Computed values

PtTe/single-layer α-In2Se3 (octahedral In down) contact | r2SCAN+rVV10 with HSE06 band edges (remark: this method failed a lab check: a barrier's change between two contacts, against spectra) | barrier height ΦBn -0.196 eV | barrier height ΦBp 1.734 eV
amorphous Mg0.8Zn0.2O0.73N0.18 on GaN | r2SCAN with hybrid band edges (remark: a learned potential made the glass) | valence-band edge of GaN above that of Mg0.8Zn0.2O0.73N0.18 0.576 eV
SiO2 (0001) (quartz type) with a Pb (001) overlayer | r2SCAN+rVV10 (remark: this method failed a lab check: a work of adhesion's change between two substrates) | interfacial work of separation 0.22 J/m2 | work of adhesion (capped at twice the metal surface energy) 0.22 J/m2 | Young–Dupré contact angle 122 °; vs experiment: Pb on SiO2: work of adhesion 0.203 J/m² (1000 K, liquid metal, in He, sessile drop)
In0.1875Al0.3125Ga0.5As/In0.0625Al0.9375As0.5625P0.4375 interface, pseudomorphic on GaAs(001) | HSE06 with spin–orbit coupling | conduction-band edge of In0.0625Al0.9375As0.5625P0.4375 above that of In0.1875Al0.3125Ga0.5As -0.183 eV | valence-band edge of In0.1875Al0.3125Ga0.5As above that of In0.0625Al0.9375As0.5625P0.4375 0.583 eV | calculated bandgap of In0.1875Al0.3125Ga0.5As 1.550 eV | calculated bandgap of In0.0625Al0.9375As0.5625P0.4375 1.950 eV
tetragonal SrNb4O6 (001)/half-Heusler HoNiSb (100) Schottky contact | r2SCAN+rVV10 with HSE06 band edges (remark: this method failed a lab check: a barrier's change between two metals on one substrate; 4f levels left out) | barrier height ΦBn 0.15 eV | barrier height ΦBp 0.27 eV
face-centered cubic Pt (111)/orthorhombic CsS (010) junction | r2SCAN+rVV10 (remark: this method failed a lab check: work of separation) | interfacial work of separation 1.36 J/m2
crystalline Nb3TaN4 gate electrode on amorphous Al2O3, interfacial oxygen 4.5 nm⁻² | r²SCAN (remark: a learned potential made the glass; this method failed its lab check) | effective work function of the metal on the dielectric 5.268 eV
C in place of Si at the interface of NiSi2(001) on Si(001), 1.69×10¹⁴ per cm² | HSE06 (remark: another sort of site lies lower; an idealized interface; the same calculation in r2SCAN failed its lab check) | energy change on moving the impurity from bulk silicon to the interface -0.02 eV | E(solute at interface) − E(solute in bulk NiSi2) -2.54 eV | solute partitioning energy from silicon into NiSi2 2.52 eV | dopant-induced shift of the electron Schottky barrier 0.15 eV